First-principles data

## CaHfO3 (space group P4/mbm)
r2SCAN results
electron mass (in the ab plane): 0.73 m_e
electron mass (along c): 0.38 m_e

## rhombohedral CaLa$_2$SnO$_6$ (space group R$\bar{3}$)
r2SCAN results
field gradient Vzz (Ca): 2.84 ×10²¹ V/m²
field gradient's asymmetry (Ca): 0.00
quadrupole coupling size (Ca): 2.80 MHz
highest NQR line (Ca): 0.600 MHz
field gradient Vzz (La): 20.3 ×10²¹ V/m²
field gradient's asymmetry (La): 0.00

## tetragonal Rb$_2$TlTaO$_4$ (space group I$\bar{4}$)
r2SCAN results
field gradient Vzz (Tl): 22.5 ×10²¹ V/m²
field gradient's asymmetry (Tl): 0.00
field gradient Vzz (Ta): 1.11 ×10²¹ V/m²
field gradient's asymmetry (Ta): 0.00
quadrupole coupling size (Ta): 85.4 MHz
highest NQR line (Ta): 18.3 MHz

## cubic MnNiPtAl (space group F$\bar{4}$3m)
r2SCAN results
electrons per atom (filled shells, Mn 3d): 5.6
band centre from the Fermi level (filled shells, Mn 3d): -3.17 eV
electrons per atom (filled shells, Ni 3d): 8.9
band centre from the Fermi level (filled shells, Ni 3d): -2.19 eV
electrons per atom (filled shells, Pt 5d): 9.1
band centre from the Fermi level (filled shells, Pt 5d): -4.47 eV